1. diamond (C), substitutional mercury, charge state +1, total spin 3/2, approximate point group Td (-43m): DD-PBE0 on HSE06 geometries net spin on all the C atoms 2.62 electrons, net spin on all the Hg atoms 0.38 electrons
2. 4H-SiC (P6$_3$mc, #186), silicon-magnesium pair ($\mathrm{Si_{C}}$–$\mathrm{Mg_{Si}}$), 4H polytype, Si(h) and C(k) sites, q = +1, S = 1/2, symmetry ~Cs: DD-PBE0 on HSE06 geometries (remark: this charge is never the stable one) net spin on all the C atoms 0.42 electrons, net spin on all the Mg atoms 0.00 electrons, net spin on all the Si atoms 0.58 electrons
3. beta-Ga$_2$O$_3$, lithium-carbon pair ($\mathrm{Li_{Ga}}$–$\mathrm{C_{O}}$), q = +1, S = 1/2, Ga site (6 O neighbors, d$_{avg}$ = 2.00 Å) and O site (4 Ga neighbors, d$_{avg}$ = 2.01 Å), near-Cs symmetry: r2SCAN on HSE06 geometries (remark: this charge is never the stable one) net spin on all the C atoms 0.60 electrons, net spin on all the Ga atoms 0.09 electrons, net spin on all the Li atoms 0.05 electrons, net spin on all the O atoms 0.26 electrons
4. rutile SnO$_2$, carbon-for-oxygen substitution, q = +3, S = 1/2, approximately C1 symmetry: DFT-HSE06 (remark: this charge is never the stable one; a lower, rearranged state exists) net spin on all the C atoms 0.49 electrons, net spin on all the O atoms 0.38 electrons, net spin on all the Sn atoms 0.13 electrons